First-principles data

GGA-PBEsol run on V4PdGa3 (No. 115) finished: density = 7.90 g/cm³, energy above competing phases = 54 meV/atom, states at Fermi level = 1.00 per eV per atom
r2SCAN+rVV10 run on MgAl2S4 (No. 59), spin polarisation off finished: density = 2.65 g/cm³, cohesive energy = 4.46 eV/atom
optB86b-vdW run on CdGa2Te4 (R-3m) finished: density = 5.68 g/cm³, energy above competing phases = 86 meV/atom, states at Fermi level = 0.18 per eV per atom; vs observed: CdGa2Te4 (defect chalcopyrite, I-4): density 5.77 g/cm³
r²SCAN run on SrCaMoTe4 (No. 55) finished: density = 5.35 g/cm³, energy above competing phases = 252 meV/atom, cohesive energy = 3.67 eV/atom, states at Fermi level = 0.56 per eV per atom